| formula | space group | case | theory | remark | result |
|---|---|---|---|---|---|
| BaCaPt2Ga2 | P-3m1 | (11-20) surface, 6.6 Å film | vdW-DF | doubtful | E_vac − EF 2.7 eV |
| Mo₃Ta₂C₂N₃ | P3m1 | Cr substitutional on Mo (site 1 of 3), 1 out of 12 | r²SCAN | - | unit-cell parameter a 2.914 angstrom; c lattice constant 14.17 angstrom; average bond length at the dopant site (6 nearest neighbors) 2.145 angstrom; relative change in volume per atom -0.876 % |
| Al₂Cu₄Y | I4/mmm | (101) slab, 4.0 Å thick film | GGA-PBEsol | - | DOS near EF (about ±0.2 eV) 0.583 states/eV per atom |
| AlPt₄Sc₂Si₃ | P4̄m2 | In substitutional on Si (8-fold site), 1 out of 12 | GGA-PBEsol | - | DOS near EF (about ±0.4 eV) 0.548 states/eV per atom |
| Co₆BSn₂ | Fm3̄m | - | mBEEF | - | net spin moment 0.9 μB/atom |
| W₃MoMg₄N₈ | Imm2 | - | SevenNet-0 (machine-learned potential) | - | B0 248 GPa |
| In₂GeSiO₇ | Cm | neutral Ge monovacancy, 44-atom supercell | GGA-PBEsol | - | total spin magnetic moment of the cell 4 μB; largest on-site spin moment 1.025 μB |
| Sn₃TiS₃Se₅ | Pm | - | r2SCAN+D3(BJ) | - | calculated energy gap 0.5 eV |
| ordered Zr₀.₅Ti₀.₅Te₂ | P2/m | Li substitutional on Ti, 1 out of 4 | v2-sregTM | - | DOS near EF (about ±0.4 eV) 0.414 states/eV per atom |
| AgLiSrO₂ | P4̄m2 | - | GGA-PBEsol | - | CBM effective mass 0.58 m_e |
| PdLaGe₂Si | I4mm | - | GGA-PBEsol | - | softest optical mode frequency at q = 0 (negative if unstable) 98.83 cm^-1 |
| SnMgSr₂ | Fm3̄m | - | PET-MAD-S 1.6 (machine-learned potential) | - | softest optical mode frequency at q = 0 (negative if unstable) 76.81 cm^-1 |